First-principles data

We ran PBEsol on a neutral Pd-on-Pb antisite (6-fold site) in Pd3Pb2S2 [R-3m] (28-atom cell, from the pure elements) and found that its formation energy E_f is 1.72 eV. When a neutral missing B atom in a sheet of BAs (32-atom cell, B-rich) is calculated with PBEsol (remark: doubtful), the formation energy E_f is 2.55 eV. When a neutral B interstitial in BN [P-6m2] (36-atom cell, B-rich) is calculated with r²SCAN+rVV10, the formation energy E_f is 6.27 eV. When a neutral Mg-on-Au antisite defect in B2 AuMg (32-atom cell, Au-rich) is calculated with PBEsol, the formation energy E_f is 2.17 eV. When a neutral C-on-Si antisite defect (next to 1 C) in Si7C [P-43m] (32-atom cell, Si-rich) is calculated with LDA (remark: doubtful: it includes the strain energy of another functional's geometry), the formation energy E_f is 0.93 eV. When a neutral missing Ge atom in Si4Ge3C [P-43m] (32-atom cell, from the pure elements) is calculated with PBE, the formation energy E_f is 1.80 eV. We ran PBE+D3(BJ) on a neutral missing Se atom (site 1 of 5) in TeSe5 [P1] (30-atom cell, Se-rich) (remark: doubtful: it includes the strain energy of another functional's geometry) and found that its formation energy E_f is 0.98 eV. We ran AM05 on a neutral vacancy (site 2 of 2) in dhcp Al [P63/mmc] (36-atom cell, from the pure elements) (remark: doubtful: it includes the strain energy of another functional's geometry) and found that its formation energy E_f is 1.00 eV.